Calculated properties

Task: estimate the r2SCAN+D3(BJ) result for C₇H₇Cl₂CuN₇ (space group P-1) (at 3 GPa) (remark: without LO-TO splitting).
Answer: maximum zone-center phonon frequency (no LO-TO splitting) 3220 1/cm

Task: estimate the WC result for Sn₂Cu₃Pd₃ (space group Pmmm) (on the lattice of Ni3Cu3Sn2).
Answer: mean density of states in a window of roughly ±0.2 eV centred on EF 0.355 states/eV per atom

Task: estimate the r2SCAN result for RuW₅Ti₆ (space group Immm).
Answer: lattice constant a 4.447 Å, unit cell dimension b 6.364 Å, c lattice constant 13.29 Å, D_calc 11.54 g/cm³ and mean NN distance 2.698 Å

Q: What does PBEsol give for Ru₂TaZrBa₄O₁₂ (space group R-3m)?
A: The magnetization M is 0.15 μB/atom.